Computed values

compound & space group & case & experiment & functional & result \\
\hline
tetragonal Hg$_{3}$S$_{2}$Se(100) surface & I-4m2 & d$_{slab}$ = 8.4 Å & - & DFT (PBEsol) & average nearest-neighbour interatomic distance 2.502 Å; slab thickness between the outermost nuclei 6.801 Å; closest atom–atom distance 2.465 Å \\
ZnH$_{2}$O$_{2}$ & - & neutral hydrogen vacancy defect in a sheet, supercell of 35 atoms & - & HSE06@PBE & calculated widest gap in the density of states around E$_{F}$ 2.251 eV; calculated E$_{gap}$ (HOMO-LUMO) 1.814 eV; total spin moment m$_{s}$ of the cell 1 μ_B; max. atomic spin moment m$_{s}$ 0.397 μ_B \\
HgTe & F-43m & - & band gap 0.0 eV (zincblende, 298 K, zero-gap, direct) & r2SCAN meta-GGA & calculated band-gap energy 0.0 eV \\
trigonal ordered GaP$_{0.5}$As$_{0.5}$(11-20) surface & P3m1 & d$_{slab}$ = 3.9 Å & - & DFT (PBEsol) & CBM depth below vacuum 3.8 eV \\
cubic PtCu$_{3}$ & Pm-3m & - & - & r2SCAN meta-GGA & D(E) averaged from about 0.4 eV below to about 0.4 eV above E$_{F}$ 0.384 states/eV per atom; isotropic shear modulus μ (Hill approximation) 59.56 GPa; E$_{VRH}$ 161.8 GPa; second-order elastic constant C$_{11}$ 234.8 GPa; second-order elastic constant C$_{12}$ 167.6 GPa; second-order elastic constant C$_{44}$ 87.28 GPa \\
CoAl & - & (110) thin film, approximately 10 Å thick, with Ti on the outermost Al sites & - & DFT (PBE) & work function Φ 4.6 eV \\
triclinic ordered Sn$_{0.25}$Ge$_{0.25}$Si$_{0.5}$O$_{2}$ & P-1 & - & - & WC & hole effective mass (harmonic mean over directions) 1.317 m0 \\
WSSe & - & neutral selenium vacancy defect in a sheet, supercell of 36 atoms & - & HSE06@PBE & calculated widest gap in the density of states around E$_{F}$ 1.792 eV; calculated E$_{gap}$ (HOMO-LUMO) 1.792 eV \\
BiSbSeTe$_{2}$ & - & two-dimensional crystal & - & r2SCAN+rVV10 & ionization potential (IP) 5.3 eV \\
ZrN & P63/mmc & neutral H interstitial, 36-atom cell & - & DFT (PBE) & D(E) averaged from about 0.4 eV below to about 0.4 eV above E$_{F}$ 0.259 states/eV per atom \\
trigonal GeSi$_{4}$C & P3m1 & neutral interstitial carbon, supercell of 24 atoms & - & revPBE & D(E) averaged from about 0.4 eV below to about 0.4 eV above E$_{F}$ 0.202 states/eV per atom \\
cubic Mo$_{4}$GaS$_{8}$(001) surface & - & d$_{slab}$ = 14.5 Å & - & DFT (PBEsol) & specific surface energy 0.5 J m⁻² \\